First-principles data

Within rev-vdW-DF2, the band of the bend of OH bonded to Hf and Si (one mode per cell) at the reacting site before the step O-HfCl3* + H2O2 → O-HfCl2(OOH)* + HCl (earlier: HfCl4 binds at O-H and loses Cl as HCl) on low-cristobalite SiO2(101) (single-silanol coverage: 4.9 nm⁻²) (cell area 1.6 nm²) (remark: not checked against measurements) is found to have an integrated IR absorption intensity per cell, polarised along the surface normal of 110 km/mol.
The band of the antisymmetric Si-H stretch of SiH3 bonded to Si (one mode per cell) at the reacting site after the step Si2H6(g) → Si2H5* + H* (at two bonded surface atoms (bare Si and bare Ge)) on H/Si(110) (H-capped everywhere but the reacting site) (cell area 1.3 nm²) was studied in PBEsol (remark: not checked against measurements; the product may have lower forms; rough, from few k-points), where its absolute IR intensity A per cell (E ∥ surface, both directions summed) equals 87 km/mol.
Within rev-vdW-DF2, the band of the rock of CH3 bonded to Si (the lower in wavenumber of 2 such; one mode per cell) at the reacting site after the step O-H* + O-SiMe2(NMe2)* → (O)2SiMe2* + HNMe2 (earlier: SiMe2(NMe2)2 binds at O-H and loses NMe2 as HNMe2) on amorphous InGaZnO4 with a surface OH density of 6.9 nm⁻² (cell area 1.2 nm²) (remark: not checked against measurements; one small patch, and a learned potential made the glass; the product may have lower forms) is found to have an integrated IR absorption intensity per cell, polarised along the surface normal of 1.6 km/mol.
The band of the scissor of NH2 bonded to Si (one mode per cell) at the reacting site before the step N-HfCl2(NH2)* + NH3 → N-HfCl(NH2)2* + HCl (earlier: HfCl4 binds at N-H and loses Cl as HCl, then NH3 replaces the grafted group's Cl with NH2, releasing HCl) on β-Si3N4(0001) with 6.0 NH2 and 6.0 NH per nm² (1.5 nm² cell) was studied in r2SCAN+rVV10 (remark: not checked against measurements), where its integrated IR absorption intensity per cell, polarised along the surface normal equals 24 km/mol.
The band of the C-H stretch of CH3 bonded to N (the higher in wavenumber of 2 such; 2 modes per cell) at the reacting site after the step SiMe3(NMe2) → SiMe3* + NMe2* on pristine Mo(110) (cell area 1.1 nm²) was studied in rev-vdW-DF2 (remark: not checked against measurements; the product may have lower forms), where its integrated IR absorption intensity per cell, polarised along the surface normal equals 46 km/mol.
Within r2SCAN+rVV10, the band of the symmetric Ru-O stretch of O bonded to Mo and two Ru (one mode per cell) at the reacting site after the step MoO2Cl2 → MoO2Cl* + Cl* on Ru(0001), with a quarter layer of O in hcp hollows (2×2) (1.0 nm² cell) (remark: not checked against measurements; the product may have lower forms) is found to have an integrated IR absorption intensity per cell, polarised along the surface normal of 3.2 km/mol.